Ti4C2BiS (P-6m2, No. 187) | DFT-r2SCAN | nearest-neighbour bond length d(Ti–C): 2.14 Å | nearest-neighbour bond length d(Ti–S): 2.52 Å | nearest-neighbour bond length d(Ti–Bi): 3.03 Å
YAgGa3 (I4mm, No. 107) | DFT-r2SCAN | hyperbolic spectral bandwidth Δ(ħω): 0.02 eV | average interband dielectric loss factor ε″ over the 800–2500 nm band: 36